Calculated properties

With r²SCAN, we obtain for orthorhombic Sn₂Pd₂Ba₃ in Pbcm an E_f of -0.8 eV/atom.

Calculations on monoclinic Nb₄NiC₂S₄ in P2/m with r²SCAN yield an electric field gradient V_zz at Ni of -3.63 ×10²¹ V/m², a Ni-site field-gradient asymmetry parameter of 0.23, a magnitude of C_Q(Ni) of 14.2 MHz and a Ni NQR frequency ν_NQR (highest line) of 7.18 MHz.